Calculated properties

(110)-oriented In3Se2S2 surface [C2/m, no. 12], 11.1 Å thick film by PET-OMat-S (machine-learned potential) -> surface energy 0.29 J/m²
Ta3Pt4 [I4/mmm], (110) surface, 4.7 Å film by r²SCAN+SOC (remark: doubtful: it includes the strain energy of another functional's geometry) -> surface energy 1.96 J/m²
Mn4FeNi5 [P4/mmm], (110) surface, 7.7 Å film by r²SCAN -> surface energy 2.02 J/m²
(100)-oriented GaCu2Ca2 surface [Immm, no. 71], 8.5 Å thick film by mBEEF (remark: doubtful: it includes the strain energy of another functional's geometry) -> surface energy 0.86 J/m²
(100)-oriented Ga2InPtLa surface [P4/nmm, no. 129], 8.8 Å thick film by r²SCAN+D3(BJ) -> surface energy 1.30 J/m²
PtAg5 [P-62m], (10-10) surface, 12.8 Å film by BEEF-vdW (remark: doubtful: it includes the strain energy of another functional's geometry) -> surface energy 0.85 J/m²
Ru3Rh3Co2 [R-3m], (11-20) surface, 6.6 Å film by PBEsol -> surface energy 2.91 J/m²
MgLa2Co2 [Immm], (010) surface, 11.4 Å film by HSE06 (remark: doubtful: it includes the strain energy of another functional's geometry) -> surface energy 0.87 J/m²
Mg2NiSi [P63/mmc], (11-20) surface, 4.1 Å film by HSE06 (remark: doubtful: it includes the strain energy of another functional's geometry) -> surface energy 1.11 J/m²
(100)-oriented PtIrLaSi2 surface [P4/nmm, no. 129], 4.2 Å thick film by PBEsol -> surface energy 1.71 J/m²
(100)-oriented Co5Ta4 surface [I4/mmm, no. 139], 12.0 Å thick film by SevenNet-0 (machine-learned potential) -> surface energy 2.87 J/m²
(11-20)-oriented GaInPSb surface [P3m1, no. 156], 8.4 Å thick film by PET-OMat-S (machine-learned potential) -> surface energy 0.18 J/m²